Simulation summary

monoclinic I<sub>4</sub>KTh in C2/c | r2SCAN+rVV10 | magnetic moment 0.00 μB per atom
tetragonal H<sub>13</sub>V<sub>2</sub>Zr<sub>5</sub> in I-4m2 | the learned potential PET-OMATPES, at its own relaxed structure and not DFT's | volume, as a learned potential alone relaxes it 8.61 Å³ per atom | formation energy, as a learned potential alone relaxes it -0.508 eV per atom | energy above rivals, as a learned potential alone relaxes it 21 meV per atom
tetragonal Ag<sub>2</sub>BGaS<sub>4</sub> in I-4 | r2SCANh | magnetic moment 0.00 μB per atom
orthorhombic potassium tetrafluoroferrate(III) in Cmc2<sub>1</sub> | r2SCAN+rVV10 | formation energy -2.84 eV per atom